DFT results

Formula & Case & Method & Remark & Result \\
\hline
W at the Σ13 (431)[-111] symmetric tilt grain boundary in bcc Mo & one solute atom per 1.01 nm² & DFT (PBEsol) & the same calculation in r2SCAN missed its lab check & min E$_{seg}$ vs. substitutional solute in bulk Mo (E$_{seg}$ < 0: segregation favored) 0.02 eV \\
Sn at the Mo(001)/TiN(001) coincidence interface & substitution at the most compressed Mo site, coverage one solute per 0.79 nm², 8 and 9 surface cells matched, relative rotation 45°, TiN strained -0.7% and -0.7% & r2SCAN meta-GGA & not checked against measurements; an idealized interface, with no sites tried inside the TiN & segregation energy ΔE$_{seg}$ from a bulk Mo substitutional site (negative if bound) 0.33 eV \\